HfTiW intermetallic [Imma, no. 74] was studied in r2SCAN, where its ρλ along the worst axis equals 13.1 ×10⁻¹⁶ Ω m².